K2ReCl5F [I4mm, No. 107] was studied in r2SCAN+rVV10, where its m_e* equals 14.00 mₑ.